DFT results

Compound	Space group	System	Theory	Remark	Result
weberite-type Ba₂U₂O₇	-	-	Meep, on r²SCAN with the gap of HSE06	-	wire grid polarizer contrast ratio at 365 nm 0.0 dB; wire grid polarizer transmission (365 nm) 96 %
ruarsite (RuAsS)	P2₁/c, No. 14	(1 1 1̄) surface	r2SCAN meta-GGA	may be polar	surface energy σ 1.42 J m-2